Simulation summary

We ran transition-state theory on HSE06-D3(BJ)//r2SCAN+rVV10 on MoF6 adsorbed on a full inhibitor layer of bis(dimethylamino)dimethylsilane (bound by SiMe2(NMe2)2 + H* → SiC4H12N* + C2H7N; 2.1 per nm²), less one molecule per cell, on amorphous SiO2 surface with an OH density of 4.1 nm⁻² (1.45 nm² surface unit cell, gas-phase pressure of 10 Pa) (remark: not checked against measurements; its electronic state is in doubt; one patch of a glass that a learned potential made; the reference layer relaxed to a lower form; the slab has a lower form; with estimated vibrations) and found that its log10 of the equilibrium fractional coverage by the intact molecule, ignoring reactions (400 °C) is -9.3.